crystal & case & functional & remark & initial-state In 1s core-level shift (CLS) from the mean In binding energy in the defect-free film [eV] & initial-state In 1s core-level binding energy shift relative to the same atom in the defect-free structure [eV] \\
\hline
amorphous InGaZnO_x (In/Ga/Zn molar ratio 5/1/6) & In atom (bonded to 5 O; 3.37 Å from the defect) at an O vacancy with one H 2.4 Å away (charge -1; as H on metal; the missing O was bonded to 1 In and 2 Zn; the metals nearest to the vacant site are Zn at 1.5 Å, Zn at 1.6 Å, In at 2.4 Å, Zn at 2.8 Å and Zn at 2.9 Å) & r2SCAN & not checked against measurements; a learned potential made the glass; it may ionize in a larger cell; metals trap two of the electrons, and in HSE06 such forms are almost never as stable as charge +1; without the cell's charged background, about 0.2 eV higher per unit of positive charge; with the core hole its sign may differ & 0.62 & 0.00 \\
amorphous InZnO_x (In/Zn = 2/1) & In atom (bonded to 6 O; 3.75 Å from the defect) at an O vacancy (charge +2; the missing O was bonded to 4 In; nearest metals In at 2.1 Å, In at 2.3 Å, In at 2.5 Å, In at 2.6 Å and In at 3.3 Å) & r2SCAN & not checked against measurements; a learned potential made the glass; without the cell's charged background, about 0.2 eV higher per unit of positive charge; with the core hole its sign may differ & 0.17 & 0.23 \\
amorphous InGaZnO_x (In/Ga/Zn molar ratio 10/1/1) & In atom (bonded to 5 O; 3.17 Å from the defect) at an O vacancy (charge +2; the missing O was bonded to 2 In and 1 Zn; nearest metals Zn at 1.9 Å, In at 2.2 Å, In at 2.3 Å, In at 3.2 Å and In at 3.5 Å) & r2SCAN & not checked against measurements; a learned potential made the glass; without the cell's charged background, about 0.2 eV higher per unit of positive charge; with the core hole its sign may differ & 0.62 & 0.24 \\
amorphous InGaZnO_x (In/Ga/Zn molar ratio 3/1/1) & In atom (bonded to 5 O; 3.69 Å from the defect) at an O vacancy with one H 3.9 Å away (charge -1; as H on metal; the missing O was bonded to 2 In and 1 Zn; the metals nearest to the vacant site are Ga at 1.1 Å, Zn at 1.8 Å, Zn at 2.0 Å, In at 3.3 Å and Zn at 3.4 Å) & r2SCAN & not checked against measurements; a learned potential made the glass; it may ionize in a larger cell; metals trap two of the electrons, and in HSE06 such forms are almost never as stable as charge +1; without the cell's charged background, about 0.2 eV higher per unit of positive charge; with the core hole its sign may differ & 0.04 & -0.10 \\
amorphous In-Ga-Zn oxide (In:Ga:Zn = 4:1:1) & In atom (bonded to 6 O; 3.08 Å from the defect) at an O vacancy (charge +2; the missing O was bonded to 2 In and 1 Zn; nearest metals Zn at 1.9 Å, In at 1.9 Å, In at 2.3 Å, In at 3.1 Å and In at 3.2 Å) & r2SCAN & not checked against measurements; a learned potential made the glass; without the cell's charged background, about 0.2 eV higher per unit of positive charge; with the core hole its sign may differ & 0.34 & 0.14 \\
amorphous InZnO_x (In/Zn = 5/1) & In atom (bonded to 5 O; to 6 O without the defect; 2.43 Å from the defect) at an O vacancy holding two H (charge 0; as two H on metals; the missing O was bonded to 2 In and 1 Zn; nearest metals Zn at 1.9 Å, In at 2.2 Å, In at 2.4 Å, Zn at 3.2 Å and In at 3.4 Å) & r2SCAN & not checked against measurements; a learned potential made the glass; the structure isn't a minimum in HSE06; with the core hole its sign may differ & 0.46 & 0.49 \\
amorphous InGaZnO_x (In/Ga/Zn molar ratio 3/2/1) & In atom (bonded to 6 O; 3.53 Å from the defect) at an O vacancy holding two H (charge 0; as two H on metals; the missing O was bonded to 1 In and 2 Ga; nearest metals Ga at 2.1 Å, In at 2.1 Å, Ga at 2.4 Å, Ga at 3.2 Å and In at 3.7 Å) & r2SCAN & not checked against measurements; a learned potential made the glass; with the core hole its sign may differ & 0.16 & -0.03 \\
amorphous InZnO_x (In/Zn = 1/3) & In atom (neighbours O at 2.01, 2.02, 2.09 and 2.16 Å; nearest metal Zn at 2.98 Å; 2.45 Å from the defect) at an O vacancy (charge +2; the missing O was bonded to 2 In and 2 Zn; nearest metals In at 2.4 Å, In at 2.5 Å, Zn at 2.5 Å, Zn at 2.9 Å and Zn at 2.9 Å) & r2SCAN & not checked against measurements; a learned potential made the glass; without the cell's charged background, about 0.2 eV higher per unit of positive charge; with the core hole its sign may differ & 0.10 & 0.44 \\
amorphous InGaZnO_x (In/Ga/Zn molar ratio 1/1/2) & In atom (bonded to 5 O; to 6 O without the defect; 2.62 Å from the defect) at two interstitial H from a split H2 (charge 0; as one H on metal and a hydroxyl; the metals nearest to either H are Zn at 1.6 Å, Zn at 2.5 Å, In at 2.6 Å, In at 2.6 Å and In at 2.8 Å) & r2SCAN & not checked against measurements; a learned potential made the glass; with the core hole its sign may differ & 0.10 & 0.28 \\
amorphous InGaZnO_x (In/Ga/Zn molar ratio 2/1/1) & In atom (bonded to 6 O; 3.79 Å from the defect) at an O vacancy holding one H (charge -1; as H on metal; the missing O was bonded to 1 In, 1 Ga and 1 Zn; nearest metals Ga at 1.5 Å, In at 1.9 Å, Zn at 2.4 Å, Ga at 3.4 Å and Ga at 3.6 Å) & r2SCAN & not checked against measurements; a learned potential made the glass; it may ionize in a larger cell; metals trap two of the electrons, and in HSE06 such forms are almost never as stable as charge +1; without the cell's charged background, about 0.2 eV higher per unit of positive charge; with the core hole its sign may differ & 0.01 & 0.00 \\
amorphous InGaZnO_x (In/Ga/Zn molar ratio 1/3/2) & In atom (bonded to 4 O and 1 H; to 6 O without the defect; 1.91 Å from the defect) at interstitial H (charge -1; as H on metal; nearest metals Ga at 1.8 Å, In at 1.9 Å, Ga at 3.1 Å, Ga at 3.3 Å and Ga at 3.3 Å) & r2SCAN & not checked against measurements; a learned potential made the glass; usually not the lowest form at this charge; includes a lasting rearrangement of the glass; without the cell's charged background, about 0.2 eV higher per unit of positive charge; with the core hole its sign may differ & 0.67 & 0.20 \\
amorphous In-Ga oxide (In:Ga = 3:1) & In atom (bonded to 5 O; 3.71 Å from the defect) at interstitial H (charge -1; as H on metal; nearest metals In at 1.8 Å, In at 2.1 Å, In at 2.8 Å, In at 2.9 Å and In at 3.5 Å) & r2SCAN & not checked against measurements; a learned potential made the glass; usually not the lowest form at this charge; without the cell's charged background, about 0.2 eV higher per unit of positive charge; with the core hole its sign may differ & 0.44 & 0.07 \\